Simulation summary

## reconstructed β-Ga2O3(010) without any termination, recoil ejection of O from the surface, kick 50° from the outward normal at a random open azimuth to the O atom, which has 2 O-Ga bonds to the surface and is outermost, 1.37 nm² cell at 0 K, one trajectory after a recoil of 9.368 eV
r2SCAN molecular dynamics results
O restoring force (t = 7.97 fs): 1.66 eV/Å
O restoring force (t = 17.2 fs): 1.89 eV/Å
O restoring force (t = 27.83 fs): 1.83 eV/Å
O restoring force (t = 43.35 fs): 0.92 eV/Å
O restoring force (t = 66.94 fs): 0.27 eV/Å

## reconstructed amorphous HfO2 with F, recoil ejection of O from the surface, kick along the outward normal to the O atom, which has 2 O-Hf bonds to the surface and lies 2.49 Å below the highest atom, 1.19 nm² cell at 0 K, one trajectory after a recoil of 13.32 eV
r2SCAN molecular dynamics results
remark: a learned potential made the glass
O restoring force (t = 4.33 fs): 4.31 eV/Å
O restoring force (t = 9.06 fs): 5.41 eV/Å
O restoring force (t = 13.57 fs): 5.16 eV/Å
O restoring force (t = 20.06 fs): 3.29 eV/Å
O restoring force (t = 27.84 fs): 2.01 eV/Å
O restoring force (t = 35.35 fs): 1.19 eV/Å